HfO2 (Pca21), Mg on Hf's site next to Mg on Hf's site, charge -1, spin 1/2, about C1 symmetry, nucleus: O with 1 O at 1.33 Å, 1 Mg at 2.06 Å and 1 Hf at 2.30 Å, with the most spin by PBEsol on HSE06 geometries (remark: this charge is never the stable one; the electron may be partly the host's own; the sign means little, as η is near 1) → ¹⁷O quadrupole coupling constant 11.9 MHz
monoclinic Ga₂O₃, In–Ca complex (In_{Ga}–Ca_{Ga}), charge 0, spin 1/2, on the Ga site with 6 O at a mean 2.00 Å and the Ga site with 6 O at a mean 2.00 Å, about C1 symmetry, nucleus: O with 3 Ga at 1.86 to 1.95 Å, 2.76 Å from the atom with the most spin by r2SCAN on HSE06 geometries → ¹⁷O quadrupole coupling constant 6.13 MHz, atomic spin population (Voronoi partitioning) 0.058 electrons